DFT results

r2SCAN meta-GGA predicts that a random substitutional alloy of Mo3SSe3 (space group R-3) has a mixing energy of 2.8 meV per atom, a mixing enthalpy interaction parameter of 0.026 eV per shared site, a density ρ of 6.19 g/cm^3 and a volume expansion relative to Vegard's rule of -0.4 %.